HSEsol gives Nb4Mo3Pt (Pmmm) ((001) in-plane biaxial strain of +4.5%) a calculated energy band gap of 0.0 eV.
HISS gives CsRb3K2As2 (P3m1) a calculated energy band gap of 0.7 eV.
r2SCAN+D3(BJ)-ATM predicts that Hf2TiTe6 (P-3m1) ((0001) in-plane biaxial strain of -2%) has a calculated energy band gap of 0.0 eV.
HSE gives Ca2SnF8 (C2/m) (+2.25% shear strain between [010] and [001]) a calculated energy band gap of 7.1 eV.